In3N2Sb (P31m) was studied in r2SCAN-L, where its electronic density of states near the Fermi level (within about 0.4 eV) equals 0.211 states/eV per atom.
Cs2RbHg12As9 (#65) was studied in GAM, where its electronic density of states near the Fermi level (within about 0.4 eV) equals 0.347 states/eV per atom.
FeIr4 (#12) ((001)-plane biaxial strain: -1%) was studied in PBEsol+SOC, where its electronic density of states near the Fermi level (within about 0.4 eV) equals 0.973 states/eV per atom, its maximum site-projected spin moment equals 2.228 μB and its maximum on-site orbital magnetic moment (absolute value) equals 0.093 μB.
HfPdAu6 (#5) was studied in DFT-r2SCAN, where its electronic density of states near the Fermi level (within about 0.4 eV) equals 0.380 states/eV per atom and its ΔE relative to the C2/m ordered structure (50% unlike pairs) equals 8.366 meV atom⁻¹.